First-principles data

Crystal  Symmetry  Case  Functional  Remark  Result
tetragonal In₆P₃As₂Sb  P-4m2, tetragonal  -2.4% uniaxial strain along [110]  GFN1-xTB (tight binding)  -  elastic strain energy 1.588 meV/atom; σ (uniaxial, tension positive) -0.725 GPa
rhombohedral Y₂Sc₃N₅  R-3m, rhombohedral  +1% biaxial strain in the (0001) plane, other dimensions held  PET-OMat-S+D3(BJ) (machine-learned potential)  -  elastic strain energy 3.431 meV/atom; ⟨σ∥⟩ (tension positive) 4.347 GPa
hexagonal lanthana  -  +3% biaxial strain in the (0001) plane, other dimensions held  PET-OMAD-S (machine-learned potential)  doubtful: it relaxed to a cell whose proportions differ from the given one's by over 8%  elastic strain energy 28.80 meV/atom; ⟨σ∥⟩ (tension positive) 7.802 GPa
ordered In₀.₅Ga₀.₅Se  -  two-dimensional structure, +0.75% biaxial strain in its plane  optB86b-vdW  -  elastic strain energy 0.810 meV/atom; avg. in-plane σ2D (tension > 0) 0.557 N/m
vacancy-ordered double perovskite cesium hexachloroplumbate(IV)  -  +2.25% uniaxial strain along [111], other dimensions held  DFT-PBE  -  elastic strain energy 0.445 meV/atom; σ (uniaxial, tension positive) 0.297 GPa
orthorhombic YVO₃  Imma, orthorhombic  -2% uniaxial strain along [010]  CHGNet 0.3.0 (machine-learned potential)  -  elastic strain energy 1.484 meV/atom; σ (uniaxial, tension positive) -1.894 GPa
monoclinic HfZr₃C₂N₂  Cm, monoclinic  -0.75% biaxial strain in the (100) plane  PET-MAD-S 1.6 (machine-learned potential)  -  elastic strain energy 2.041 meV/atom; ⟨σ∥⟩ (tension positive) -3.500 GPa
Ag3Cu3Sn2  Amm2  +1.6% biaxial strain in the (001) plane, other dimensions held  PET-OMat-S (machine-learned potential)  -  elastic strain energy 5.104 meV/atom; ⟨σ∥⟩ (tension positive) 2.759 GPa
orthorhombic Si₇Ge₃Sn₄  Imm2, orthorhombic  +1% uniaxial strain along [010]  PET-OMat-S (machine-learned potential)  -  elastic strain energy 0.765 meV/atom; σ (uniaxial, tension positive) 0.966 GPa
orthorhombic ordered Ge₀.₅Si₀.₅O₂  C222₁, orthorhombic  +2% uniaxial strain along [001]  DFT-PBEsol  -  elastic strain energy 0.705 meV/atom; σ (uniaxial, tension positive) 0.842 GPa
orthorhombic Ag₂Cu₃NiSn₂  Amm2, orthorhombic  +1% biaxial strain in the (001) plane  DFT-PBEsol  doubtful  elastic strain energy 1.401 meV/atom
orthorhombic HfVSi₄  Amm2, orthorhombic  +4.5% shear strain between [100] and [010]  PET-OMat-S (machine-learned potential)  -  elastic strain energy 10.01 meV/atom; τ 4.794 GPa
alpha-cesium chloride  Pm-3m, cubic  +1.5% biaxial strain in the (001) plane  DFT (LDA)  -  elastic strain energy 2.034 meV/atom; ⟨σ∥⟩ (tension positive) 0.720 GPa
monoclinic NiAu  C2/m, monoclinic  -3% biaxial strain in the (100) plane, other dimensions held  SevenNet-l3i5 (machine-learned potential)  -  elastic strain energy 34.64 meV/atom; ⟨σ∥⟩ (tension positive) -13.74 GPa
hexagonal WMoS₂Se₂  P-6m2, hexagonal  +0.5% biaxial strain in the (0001) plane  PET-OMAD-S+D3(BJ) (machine-learned potential)  -  elastic strain energy 0.741 meV/atom; ⟨σ∥⟩ (tension positive) 1.346 GPa
HAlO₂  -  two-dimensional structure, +1.2% uniaxial strain in its plane, at right angles to a shortest lattice vector  MACE-MPA-0 (machine-learned potential)  -  elastic strain energy 0.818 meV/atom; uniaxial stress as force per unit width (positive for tension) 1.612 N/m
hexagonal ordered W₀.₇₅Mo₀.₂₅S₂  P-6m2, hexagonal  -4.5% biaxial strain in the (0001) plane  vdW-DF-cx  -  elastic strain energy 72.93 meV/atom; ⟨σ∥⟩ (tension positive) -15.88 GPa
cubic ordered Al₀.₇₅In₀.₂₅P  P-43m, cubic  -1% uniaxial strain along [001]  PBE+D3(BJ)  -  elastic strain energy 0.505 meV/atom; σ (uniaxial, tension positive) -0.742 GPa
SnSi4C5  R3m  +1% biaxial strain in the (10-10) plane  PET-OMat-S (machine-learned potential)  -  elastic strain energy 3.107 meV/atom; ⟨σ∥⟩ (tension positive) 4.298 GPa
ordered InTe₀.₅Se₀.₅  -  two-dimensional structure, -1.5% biaxial strain in its plane  DFT-PBEsol  -  elastic strain energy 3.535 meV/atom; avg. in-plane σ2D (tension > 0) -1.017 N/m
orthorhombic HfTiNi₂Sn₂  Pmn2₁, orthorhombic  +4.5% biaxial strain in the (100) plane, other dimensions held  DFT-PBE  -  elastic strain energy 60.56 meV/atom; ⟨σ∥⟩ (tension positive) 10.51 GPa
hexagonal ordered W₀.₅Mo₀.₅S₂  P-6m2, hexagonal  +1.5% biaxial strain in the (0001) plane  DFT (LDA)  doubtful: it includes the strain energy of another functional's geometry  elastic strain energy 14.87 meV/atom
cubic LAO  -  +1.6% uniaxial strain along [111], other dimensions held  SCAN  -  elastic strain energy 3.626 meV/atom; σ (uniaxial, tension positive) 6.615 GPa
rhombohedral CoNi₄Si₁₀  R-3m, rhombohedral  +2.4% biaxial strain in the (0001) plane  DFT (LDA)  doubtful  elastic strain energy 14.92 meV/atom
monoclinic Mg₂CdZnO₄  Pm, monoclinic  +2.25% shear strain between [001] and [010]  DFT-PBEsol  -  elastic strain energy 0.617 meV/atom; τ 0.682 GPa
corundum-type indium(III) oxide  -  -1% biaxial strain in the (0001) plane  PET-OMat-S (machine-learned potential)  -  elastic strain energy 2.382 meV/atom; ⟨σ∥⟩ (tension positive) -2.885 GPa
trigonal Sn₇Si₅  P3m1, trigonal  -3% biaxial strain in the (0001) plane, other dimensions held  PET-OMAD-S (machine-learned potential)  -  elastic strain energy 20.30 meV/atom; ⟨σ∥⟩ (tension positive) -4.122 GPa
trigonal La₅YO₉  P3m1, trigonal  -0.75% biaxial strain in the (11-20) plane  MACE-MPA-0 (machine-learned potential)  -  elastic strain energy 0.733 meV/atom; ⟨σ∥⟩ (tension positive) -0.968 GPa
zinc-blende gallium(III) nitride  -  -2.4% biaxial strain in the (001) plane  DFT (LDA)  -  elastic strain energy 11.32 meV/atom; ⟨σ∥⟩ (tension positive) -7.029 GPa
anatase-type stannic oxide  I4₁/amd, tetragonal  -4.5% biaxial strain in the (100) plane, other dimensions held  DFT-PBEsol  -  elastic strain energy 72.83 meV/atom; ⟨σ∥⟩ (tension positive) -20.43 GPa
cubic perovskite STO  -  +1.6% biaxial strain in the (001) plane  DFT (LDA)  -  elastic strain energy 7.114 meV/atom; ⟨σ∥⟩ (tension positive) 6.303 GPa
orthorhombic TiTaW₂Co₁₂  Amm2, orthorhombic  -1.5% biaxial strain in the (001) plane  EAM (force field)  -  elastic strain energy 5.460 meV/atom; ⟨σ∥⟩ (tension positive) -4.699 GPa